Computed values

NaPb [#123] by GGA-PBE => bulk modulus 22 GPa
Co [Fm-3m] by r²SCAN => bulk modulus 206 GPa [experiment: bulk modulus 187 GPa (fcc)]
Nb3V2N5 [#12] by PET-OMat-S (machine-learned potential) (remark: not the ground state) => bulk modulus 267 GPa
marcasite-type RuSb2 by RPBE => bulk modulus 110 GPa
Ba3HfZr2O9 [#123] by MACE-MPA-0 (machine-learned potential) => bulk modulus 153 GPa
BaFe2ZrO6 [#123] by PET-OMat-S (machine-learned potential) => bulk modulus 147 GPa
Ti [Fm-3m] by GFN1-xTB (tight binding) => bulk modulus 153 GPa [experiment: Ti (P63/mmc): bulk modulus 107.7 GPa (293 K)]
MnCoF4 [#65] by CHGNet 0.3.0 (machine-learned potential) => bulk modulus 75 GPa
NiO [R-3m] by PBE+U => bulk modulus 200 GPa [experiment: bulk modulus 173.3 GPa (trigonal, single crystal, 296 K, adiabatic, Hill average, ultrasonic pulse)]
In2AlNSb2 [#156] by PBE+D4 => bulk modulus 54 GPa
Mg3ScGaO6 [R3m] by SevenNet-l3i5 (machine-learned potential) => bulk modulus 136 GPa
Ti2PdPtSi4 [#6] by MACE-MPA-0 (machine-learned potential) (remark: doubtful: it relaxed to a cell whose proportions differ from the given one's by over 8%) => bulk modulus 109 GPa
In2GaAlO6 [#146] by MACE-MPA-0 (machine-learned potential) => bulk modulus 168 GPa
diamond-cubic Ge, pressurized to 1.5 GPa by GFN1-xTB (tight binding) => bulk modulus 78 GPa [experiment: Ge (Fd-3m) at ambient pressure: bulk modulus 76.8 GPa]
Eu2InAl3 [#166] by MACE-MPA-0 (machine-learned potential) => bulk modulus 46 GPa
InAlPSb [#25] by PET-MAD-S 1.6 (machine-learned potential) => bulk modulus 58 GPa
SnSiO4 [#4] by rigid-ion Morse (force field) (remark: doubtful: it relaxed to a cell whose proportions differ from the given one's by over 8%) => bulk modulus 23 GPa
TiNbCP [#160] by PET-OMat-S (machine-learned potential) => bulk modulus 192 GPa
Sr2ZrTiO6 [#38], input structure: Amm2 (No. 38) by MACE-MPA-0 (machine-learned potential) => bulk modulus 123 GPa
ScGa2AlO6 [#8] by MACE-MPA-0 (machine-learned potential) => bulk modulus 152 GPa
fcc Au by LDA => bulk modulus 198 GPa [experiment: bulk modulus 169 GPa (polycrystal, hard-drawn)]
Al2NP [R3m] by PET-OMAD-S (machine-learned potential) => bulk modulus 115 GPa
fcc Ag by GFN1-xTB (tight binding) => bulk modulus 112 GPa [experiment: bulk modulus 103.6 GPa (fcc, 298 K)]
VTaNb2N4 [#123] by SevenNet-0 (machine-learned potential) => bulk modulus 201 GPa